First-principles data

DFT-PBEsol gives monoclinic CoIrNi$_2$Cu$_2$ (C2/m) (on the lattice of CoIrPt2Cu2) a mean nearest-neighbor separation of 2.565 Å and a mean bond length between the Ni site and its 12 nearest neighbours of 2.656 Å.
DFT-PBEsol gives rhombohedral AgF$_2$H (R-3m) a mass per unit volume of 4.413 g/cm^3, a mean nearest-neighbor separation of 1.470 Å, a unit-cell parameter a of 3.692 Å, a c-axis length of 14.05 Å and a mean bond length between the Ag site and its 6 nearest neighbours of 2.444 Å.
MACE-MPA-0 (machine-learned potential) gives VTaMnGe (F-43m) a heat of formation of 0.1 eV atom⁻¹.
DFT-r2SCAN predicts that Rh3Zn2Sb (P-3m1) (-2.4% uniaxial strain along [11-20], other dimensions held) (remark: doubtful) has a total energy per atom referenced to zero strain of 7.997 meV/atom.